Simulation summary

AuPd₅ (C2/m, #12) by DFT-PBEsol => DOS within ~0.2 eV of E_F 1.809 states/eV per atom
In₃Se₂S₂(001) (C2/m, #12), t_film = 6.6 Å by MS-B86bl => DOS within ~0.2 eV of E_F 0.262 states/eV per atom
Ti₂Zr₂N₃(001) (C2/m, #12), t_film = 15.3 Å by MS0 => DOS within ~0.2 eV of E_F 0.495 states/eV per atom
Au₅ScY₄ (P4/mmm, #123) by HISS => DOS within ~0.2 eV of E_F 0.456 states/eV per atom
NiIrBaAs₂(100) (I4̄m2, #119), t_film = 4.0 Å by DFT-r2SCAN => DOS within ~0.2 eV of E_F 0.793 states/eV per atom
Sn₃HgSbAs(010) (P2₁/m, #11), t_film = 6.1 Å by DFT-r2SCAN => DOS within ~0.2 eV of E_F 0.391 states/eV per atom
Ga₆NiLa₂(110) (Fm3̄m, #225), t_film = 6.2 Å by DFT-r2SCAN => DOS within ~0.2 eV of E_F 0.619 states/eV per atom
Ir₂HfSc(110) (P4/mmm, #123), t_film = 11.0 Å by DFT-HSE06 => DOS within ~0.2 eV of E_F 0.562 states/eV per atom